tetragonal AlBCu2S4 [No. 82] by DFT-HSE06 => calculated band gap 3.00 eV